First-principles data

When the etch reaction InF3(s) + CH4(g) → InF2(CH3)(g) + HF(g) of bulk InF3 [R-3c] is calculated with HSE06-D3(BJ)//r2SCAN+rVV10 (remark: only r2SCAN+rVV10 has a lab check's verdict), the overall reaction energy per atom removed is 3.62 eV.

When the reaction In* + 3 F* + Hhfac(g) → In vacancy + InF2(hfac)(g) + HF(g) at a top In atom (originally bonded to 3 O and 3 F) on surface-fluorinated bixbyite In2O3(111) (F coverage: 3.4 atoms/nm²) (1.78 nm² supercell) is calculated with rev-vdW-DF2//r2SCAN+rVV10 (remark: r2SCAN+rVV10 missed its lab check on which materials etch), the overall reaction energy per atom removed is 4.89 eV.